When a hafnium atom occupying a zinc lattice site in rhombohedral indium gallium zinc oxide [R3m, no. 160] is calculated with r2SCAN with HSE06 band edges (remark: further charges may be stable), the transition level above valence band (+1/0) is 2.98 eV.